First-principles data

the reaction CHNH$_{2}$* → NH$_{2}$* + CH* on Al/Cu-terminated θ-CuAl$_{2}$(101) was studied in optB88-vdW//rev-vdW-DF2 (remark: not checked against measurements), where its reaction energy (each species adsorbed separately) equals -0.69 eV. the reaction cyclo[C(CH3)N(CH3)SiN(CH3)]* → SiN(C(CH3)(NCH3))(CH3)* on Ni/Si-terminated NiSi(010) (axes b < a < c) was studied in r²SCAN+rVV10//rev-vdW-DF2 (remark: not checked against measurements), where its reaction energy (each species adsorbed separately) equals -0.55 eV. Within RPBE//rev-vdW-DF2, the reaction N2O* → N2* + O* on Rh(111) precovered with 9.9 O per nm² (1.01 nm² cell) (remark: not checked against measurements; the layer rearranges into a higher form than its reference, and a lower one may exist; the search may have missed a lower arrangement of the layer) is found to have a reaction energy (each species adsorbed separately) of -0.85 eV. Within rev-vdW-DF2 on r²SCAN+rVV10 geometries, the reaction Ge-S + H2 → Ge-H + H-S of one molecule with one Ge-S bond in GeS$_{2}$ in non-crystalline form (minimum encountered when sampling such bonds) (remark: the same calculation in r2SCAN+rVV10 missed its lab check on reaction energies; a learned potential made the glass; the attacked bond doesn't fully break) is found to have a reaction energy (from the free gas and the empty glass, negative if favourable) of -0.48 eV. Within rev-vdW-DF2//r²SCAN+rVV10, the etch step (*Ge)2GeBr2 + Br2(g) → (*Ge)GeBr3 + *GeBr (Br2 breaking the Ge-Ge back bond; once the site has reacted with 1 HBr) on Ge(111) terminated with one H per outermost Ge atom (1.25 nm² surface cell) (remark: not checked against measurements) is found to have a reaction energy (from the separated reactants to the product, at the best site found) of -0.98 eV. The reaction Al-O + H2S → Al-SH + H-O of one molecule with one Al-O bond in amorphous LaAlO3 (mean over 3 typical bonds) was studied in PBE0-D3(BJ) on r²SCAN+rVV10 geometries (remark: the same calculation in r2SCAN+rVV10 missed its lab check on reaction energies; a learned potential made the glass; the search is unsure in glasses with a metal; many such bonds gave no path; at some sites the attacked bond doesn't fully break; at some sites it includes a lasting rearrangement of the glass), where its reaction energy (from the free gas and the empty glass, negative if favourable) equals 1.63 eV. Within HSE06-D3(BJ)//r²SCAN+rVV10, the reaction O-H* + FeCp2 → O-Fe(C5H5)* + CpH (first ligand exchange) on α-phase Al$_{2}$O$_{3}$(0001) surface after hydroxylation, with an areal density of bridging OH of 15.3 nm⁻² (1.37 nm² surface cell) (remark: not checked against measurements; its electronic state is in doubt) is found to have a reaction energy (from the separated reactants to the separated products) of 1.07 eV, a reaction energy (from the separated reactants to the separated products, at the best site found) of 0.84 eV, a reaction energy (from the separated reactants to the adsorbed products, before desorption) of 0.66 eV and a desorption energy of the gaseous product of 0.40 eV. Within rev-vdW-DF2, the bond-breaking step SiClOCH(CH$_{3}$)$_{2}$* → CH$_{3}$CH(CH$_{3}$)O* + SiCl* on C54-TiSi$_{2}$(131) (a < b < c) terminated in Si/Ti (remark: not checked against measurements) is found to have a reaction energy (each species adsorbed separately) of 0.03 eV. the elementary step SiI* → I* + Si* on the (110) surface of CoSi$_{2}$ terminated by both Co and Si was studied in RPBE//rev-vdW-DF2 (remark: not checked against measurements), where its reaction energy (each species adsorbed separately) equals 0.31 eV. Within r²SCAN+rVV10, the etch step (*N)SiF3 + CHF3(g) → *N(CHF2) + SiF4(g) (CHF3 breaking the last Si-N back bond; once the site has reacted with 2 HF) on amorphous Si$_{3}$N$_{4}$ with F and NH surface densities of 4.3 and 4.3 nm⁻², respectively (reaction site: Si, initial bonds to F: 1.57, 1.58 and 1.58 Å, to N: 1.67 Å, bond broken: 1.67 Å, cell area: 1.16 nm²) (remark: not checked against measurements; its edge-sharing tetrahedra may be unusually reactive; one patch of a glass that a learned potential made; one site of one small amorphous model; the surface is metastable, as it has a lower form) is found to have a reaction energy (from the separated reactants to the separated products) of -0.59 eV, a reaction energy (from the separated reactants to the adsorbed products, before desorption) of -0.98 eV and a desorption energy of the gaseous product of 0.39 eV. The reaction Si-Si + H2 → Si-H + H-Si of one molecule with one Si-Si bond in silicon-rich a-SiN:H ([H] = 13 at.%, cell composition Si$_{52}$N$_{56}$H$_{16}$) (one representative bond, r = 2.37 Å, attacked atom Si (neighbors H ×1, N ×2, Si ×1), leaving atom Si (neighbors N ×2, Si ×2, angles to the bond 105°/115°/124°)) was studied in rev-vdW-DF2 on r²SCAN+rVV10 geometries (remark: the same calculation in r2SCAN+rVV10 missed its lab check on reaction energies; the glass is a bond-switching model), where its reaction energy (from the free gas and the empty glass, negative if favourable) equals -0.08 eV. Within rev-vdW-DF2 on r²SCAN+rVV10 geometries, the reaction Sn-O + H2O → Sn-OH + H-O of one molecule with one Sn-O bond in SnO$_{2}$ in non-crystalline form (attack on Sn bonded to 5 O, cleaving one 1.97 Å bond to O that bridges 2 Sn at 142°, site chosen for low product energy) (remark: the same calculation in r2SCAN+rVV10 missed its lab check on reaction energies; a learned potential made the glass; other bonds change too; the search is unsure in glasses with a metal; the attacked bond doesn't fully break) is found to have a reaction energy (from the free gas and the empty glass, negative if favourable) of -1.15 eV. Within r²SCAN on r²SCAN+rVV10 geometries, the reaction W-O + H2S → W-SH + H-O of one molecule with one W-O bond in amorphous WO3 (at one 1.93 Å bond picked as typical, with the attacked W bonded to 6 O, and the leaving O to 2 W at an angle of 109° to the bond) (remark: the same calculation in r2SCAN+rVV10 missed its lab check on reaction energies; a learned potential made the glass; its cells are open ones, with large voids; the search is unsure in glasses with a metal; the attacked bond doesn't fully break) is found to have a reaction energy (from the free gas and the empty glass, negative if favourable) of 0.39 eV. the reaction MoCl3* → MoCl2* + Cl* on Si-terminated Mo3Si(110) precovered with 17.7 Si per nm² (1.35 nm² cell) was studied in RPBE//rev-vdW-DF2 (remark: this method puts whole depositions too far uphill; the surface itself rearranges; an adsorbed state may be short-lived; the search may have missed a lower arrangement of the layer), where its reaction energy (each species adsorbed separately) equals -0.71 eV. Within r²SCAN+rVV10, the reaction Ge-Se + CH3OH → Ge-OCH3 + H-Se of one molecule with one Ge-Se bond in GeSe in non-crystalline form (for a representative 2.4 Å Ge–Se bond, attacked Ge coordinated by 2 Se and 2 Ge, leaving Se by 2 Ge, Ge–Se–Ge angle 96°) (remark: this method missed its lab check on reaction energies; a learned potential made the glass; the search may have missed a lower form) is found to have a reaction energy (from the free gas and the empty glass, negative if favourable) of 1.20 eV. Within rev-vdW-DF2, Ta(CH$_{3}$O)$_{5}$(NH$_{3}$)* → Ta(CH$_{3}$O)$_{5}$* + NH$_{3}$* on the N-terminated ε-TaN(10$\bar{1}$1) surface (remark: this method puts whole depositions too far uphill) is found to have a reaction energy (each species adsorbed separately) of -1.29 eV. the reaction CO2* → CO* + O* on Al-terminated Ni2Al3(10-11) was studied in rev-vdW-DF2 (remark: not checked against measurements), where its reaction energy (each species adsorbed separately) equals -0.93 eV. The reaction Si-CH3 + CH3OH → Si-OCH3 + CH4 of one molecule with one Si-CH3 bond in OSG network (SiCOH) of composition Si$_{30}$C$_{10}$O$_{55}$H$_{30}$ with a third as many CH3 groups as silicon atoms (one representative site, d(Si–C) = 1.84 Å, attacked Si bound to 3 O + 1 C, leaving C to 3 H + 1 Si, ∠Si–C–X = 109°, 111°, 112°) was studied in r²SCAN on r²SCAN+rVV10 geometries (remark: the same calculation in r2SCAN+rVV10 missed its lab check on reaction energies; the glass is a bond-switching model), where its reaction energy (from the free gas and the empty glass, with the by-product removed to the gas, negative if favourable) equals -1.21 eV. the reaction N$_{2}$O* → NO* + N* on Ir(111) precovered with 1.9 hfac per nm² (1.61 nm² cell, hfac: hexafluoroacetylacetonate) was studied in r²SCAN+rVV10//rev-vdW-DF2 (remark: not checked against measurements), where its reaction energy (each species adsorbed separately) equals -1.22 eV. The reaction B-N + HBr → B-Br + H-N of one molecule with one B-N bond in non-crystalline sp² BN (single reaction site chosen for low E$_{product}$, 1.48 Å bond, first shell of attacked B: 3 N, of leaving N: 3 B, θ at N = 102° and 143° relative to the bond) was studied in r²SCAN+rVV10 (remark: this method missed its lab check on reaction energies; the glass is a bond-switching model; other bonds change too; the molecule splits at another bond first), where its reaction energy (from the free gas and the empty glass, negative if favourable) equals -2.03 eV. the Si$_{2}$H$_{6}$* → SiH$_{3}$SiH$_{2}$* + H* step on Co/Si-terminated CoSi(100) carrying 2.6 preadsorbed acetylacetonate (acac) ligands per nm² (1.56 nm² cell, acac: acetylacetonate) was studied in RPBE//rev-vdW-DF2 (remark: not checked against measurements; the surface itself rearranges; the layer rearranges into a higher form than its reference, and a lower one may exist; it may split as it lands), where its reaction energy (each species adsorbed separately) equals -0.40 eV. The reaction P-O + CH3OH → P-OCH3 + H-O of one molecule with one P-O bond in phosphosilicate glass with one P to eight Si (modelled as Si32P4O74) (at one 1.56 Å bond picked as typical, with the attacked P bonded to 4 O, and the leaving O to 1 P and 1 Si at an angle of 144° to the bond) was studied in PBE0-D3(BJ) on r²SCAN+rVV10 geometries (remark: the same calculation in r2SCAN+rVV10 missed its lab check on reaction energies; the glass is a bond-switching model), where its reaction energy (from the free gas and the empty glass, negative if favourable) equals -0.04 eV. the decomposition of surface-bound N$_{2}$H$_{4}$ to surface-bound NH$_{2}$NH and H on Mo(321) with 3.0 coadsorbed (CH$_{3}$)$_{3}$CN per nm² (surface cell area 1.67 nm²) was studied in r²SCAN+rVV10//rev-vdW-DF2 (remark: not checked against measurements; the layer rearranges into a lower form than its reference; the layer has a lower arrangement that the search missed; the search may have missed a lower arrangement of the layer), where its reaction energy (each species adsorbed separately) equals -1.19 eV. Within PBE0-D3(BJ) on r²SCAN+rVV10 geometries, the reaction La-O + H2O → La-OH + H-O of one molecule with one La-O bond in amorphous La2O3 (at one 2.45 Å bond picked for a low transition state, with the attacked La bonded to 6 O, and the leaving O to 4 La at angles of 91°, 102° and 152° to the bond) (remark: the same calculation in r2SCAN+rVV10 missed its lab check on reaction energies; a learned potential made the glass; other bonds change too; the search is unsure in glasses with a metal; the attacked bond doesn't fully break) is found to have a reaction energy (from the free gas and the empty glass, negative if favourable) of -1.61 eV.